DFT results

Crystal	Case	Method	Remark	Initial-state O 1s binding-energy shift (relative to its element's mean in the defect-free film) [eV]	Initial-state O 1s binding-energy shift (relative to the same atom without the defect) [eV]
amorphous phase of In-Ga-Zn-O with 3:2:1 cation stoichiometry	O atom (bonded to 3 In; 2.99 Å from the defect) at an O vacancy (charge +2; the missing O was bonded to 4 In; nearest metals In at 2.3 Å, In at 2.5 Å, In at 2.6 Å, In at 2.9 Å and In at 3.2 Å)	r2SCAN meta-GGA	not checked against measurements; a learned potential made the glass; without the cell's charged background, about 0.2 eV higher per unit of positive charge; with the core hole its sign may differ	-0.19	0.21
amorphous In-Ga-Zn oxide (In:Ga:Zn = 1:4:1)	O atom (bonded to 3 Ga; 3.73 Å from the defect) at interstitial H (charge +1; as a hydroxyl; nearest metals Ga at 2.4 Å, Ga at 2.4 Å, Zn at 2.4 Å, Ga at 2.8 Å and Zn at 3.1 Å)	r2SCAN meta-GGA	not checked against measurements; a learned potential made the glass; without the cell's charged background, about 0.2 eV higher per unit of positive charge; with the core hole its sign may differ	0.24	0.17
Ga2O3 in the amorphous state	O atom (bonded to 3 Ga; 3.60 Å from the defect) at interstitial H (charge -1; as a hydroxyl; nearest metals Ga at 2.4 Å, Ga at 2.6 Å, Ga at 3.0 Å, Ga at 3.4 Å and Ga at 3.4 Å)	r2SCAN meta-GGA	not checked against measurements; a learned potential made the glass; metals trap two of the electrons; includes a lasting rearrangement of the glass; without the cell's charged background, about 0.2 eV higher per unit of positive charge; with the core hole its sign may differ	0.51	0.18
amorphous phase of In-Ga-Zn-O with 2:1:1 cation stoichiometry	O atom (bonded to 4 In; 2.70 Å from the defect) at an O vacancy holding two H (charge +2; as one H on metal and a hydroxyl; the missing O was bonded to 1 In, 2 Ga and 1 Zn; nearest metals Ga at 1.7 Å, Zn at 2.0 Å, In at 2.2 Å, Ga at 2.9 Å and In at 3.8 Å)	r2SCAN meta-GGA	not checked against measurements; a learned potential made the glass; without the cell's charged background, about 0.2 eV higher per unit of positive charge; with the core hole its sign may differ	-0.32	-0.17